DFT results

Within LDA, Ni on the Pd site in Sc2RhPd (#123) (1 in every 8 substituted) is found to have an average DOS within approximately ±0.4 eV of the Fermi level of 0.626 states/eV per atom.